Computed values

Crystal & Space group & Case & Theory & Remark & Result \\
\hline
triclinic Sn$_{2}$Nb$_{2}$O$_{7}$ & No. 2 & ISPIN = 1 & r2SCANh & - & ΔH$_{f}$ -2.29 eV atom⁻¹ \\
orthorhombic GaAsSe$_{3}$ & No. 36 & - & r2SCAN+rVV10 & - & hydrogenic acceptor ionization energy E$_{A}$ 17.4 meV; effective Bohr radius of a hydrogenic acceptor 16.6 angstrom; hydrogenic donor ionization energy E$_{D}$ 9.1 meV; orbit radius of a donor electron in the hydrogenic model 31.4 angstrom; static relative permittivity ε$_{r}$ screening a point charge 25.6 \\
trigonal SrMg$_{2}$Sb$_{2}$ & No. 164 & (10$\bar{1}$1) facet & DFT (r2SCAN) & - & valence band maximum below the vacuum level 4.01 eV \\
Bi2Sn2Te5 & P-3m1 & - & r2SCAN+rVV10 & - & shear modulus G 18 GPa; Young's modulus (Y) 45 GPa \\
rhombohedral ZnIn$_{2}$SnO$_{6}$ & No. 146 & - & an optimally tuned hybrid (PBE-based) & - & tuned short-range exact-exchange mixing parameter 23.3 %; ⟨r²⟩ − ⟨r⟩² of the Wannier function used for tuning 1.12 Å² \\
jeppeite (K2Ti6O13) & C2/m & - & G₀W₀@r2SCAN & - & computed smallest vertical QP gap minus fundamental QP gap (G₀W₀ without e–h interaction) 0.06 eV \\
tetragonal Ba$_{2}$Pd$_{7}$ZnP$_{3}$ & No. 119 & - & DFT (r2SCAN) & - & D$_{calc}$ 8.10 g/cm^3; signed distance to the hull of all other phases (positive above) 46 meV per atom; atomisation energy per atom 4.16 eV atom⁻¹; N(E$_{F}$) 0.48 per eV per atom \\
cubic IrPS & No. 198 & - & r2SCAN+rVV10 & - & shear modulus G 141 GPa; Young's modulus (Y) 346 GPa \\
Mg8Pd40Sb7P & I4/mmm & (001) surface & DFT (r2SCAN) & - & specific surface energy 1.38 J/m2 \\
A15 V$_{3}$Pd & - & (100) facet & RPBE & - & DFT (RPBE) adsorption energy for H* -0.778 eV \\
full-Heusler Rh$_{2}$MnGe & - & - & r2SCAN, from the Fermi surface & - & average plasma frequency 4.68 eV \\
orthorhombic YMoC$_{2}$ & No. 62 & - & r2SCAN+rVV10 & - & bulk modulus B 209 GPa \\
Cs3Na(O2)4 & I-42m & - & r2SCAN+rVV10 & with most of the surface rearranged & equilibrium crystal shape (ECS) elongation 1; relative area of the {001} form in the equilibrium morphology 0.0 % \\
2H-LiTaS$_{2}$ & No. 194 & - & DFT (r2SCAN) & - & D$_{calc}$ 6.68 g/cm^3; signed distance to the hull of all other phases (positive above) -48 meV per atom; atomisation energy per atom 5.31 eV atom⁻¹ \\
monoclinic Li$_{2}$HgSnSe$_{4}$ & No. 7 & - & r2SCAN+rVV10 & - & volume per atom 26.0 Å³ per atom \\
tetragonal CaCr$_{4}$C$_{4}$ & No. 87 & (130) facet & DFT (r2SCAN) & - & work function φ 3.57 eV \\